BaSb8 (space group P-1, No. 2) by r2SCAN -> shear modulus G 9 GPa, elastic modulus 24 GPa
AgGaTe2 (space group I-42d) by r2SCAN -> r2SCAN electron-phonon coupling constant λ at a doping of 0.05 holes per atom 0.199, logarithmic average phonon frequency ω_log at 0.05 holes per atom in r2SCAN 7.1 meV, superconducting Tc from an anisotropic r2SCAN calculation at a hole concentration of 0.05 per atom 0.0 K, r2SCAN superconducting transition temperature at a doping of 0.05 holes per atom 0.0 K
Cu4TiS4 (space group I-42m, No. 121) by HSE06 -> theoretical band gap 2.5 eV
BaZnPF (space group P4/nmm, No. 129) by r2SCAN -> shear modulus G 34 GPa, elastic modulus 86 GPa
NaCaP (space group P-62m, No. 189) by r2SCAN0 -> theoretical min. direct gap 2.99 eV, ρ_calc 2.31 g cm⁻³, E_hull (compound itself excluded from the hull) 27 meV per atom
MgTe2O5 (space group Pbcn, No. 60) by r2SCAN -> phonon thermal conductivity κph in the direction where it is highest, from the Boltzmann equation with r2SCAN at 300 K 2.96 W/(m K)
Sr3Ta4O12 (space group Im-3, No. 204) by r2SCAN -> phonon MFP at 50% of cumulative κL at 300 K from the Boltzmann transport equation with r2SCAN 6.0 nm, 4ph scattering rate Γ_4ph normalised by the total rate for heat-carrying modes at 300 K (BTE with r2SCAN force constants) 11.6 %
YIn3N4(11-1) surface (space group Cm, No. 8) by r2SCAN -> surface energy γ 1.3 J m-2
Ti6Ga2N(201) surface (space group P4/mmm, No. 123) by r2SCAN -> surface energy γ 2.0 J m-2
CrFeP (space group Pnma, No. 62) by r2SCAN -> formation enthalpy -0.5 eV atom⁻¹
Sc2CoSi2 (space group C2/m, No. 12) by r2SCAN -> K0 121 GPa
Sc3InS6 (space group C2/c, No. 15), temperature: 300 by Boltzmann equation in r2SCAN+rVV10 -> mean κ_lat at T = 300 K obtained by solving the phonon Boltzmann equation with r2SCAN force constants 2.53 W/(m K), lattice thermal conductivity along the least conductive direction at 300 K (BTE, r2SCAN) 2.32 W/(m K), lattice thermal conductivity anisotropy ratio κ_max/κ_min at 300 K (BTE, r2SCAN) 1.19, mean relative phonon linewidth at 300 K (BTE, r2SCAN) 2.23 %, proportion of κL due to wave-like phonon tunnelling at 300 K (Boltzmann equation, r2SCAN) 13.41 %
YPdAl(112) surface (space group Pnma, No. 62) by r2SCAN -> workfunction 3.8 eV
Fe3NiN (space group Pm-3m) by r2SCAN, for the best-conducting or the mean polarisation (remark: above a zero of ε1 at 1.19 eV that is too damped to count) -> lowest plasmon resonance energy (max-conductivity or avg. polarization) 12.93 eV
SrIr4B4(110) surface (space group P42/n, No. 86) by r2SCAN -> workfunction 2.6 eV
BaCdO2 (space group Pnma, No. 62) by r2SCAN+rVV10 -> magnetization M 0.0 Bohr magnetons per atom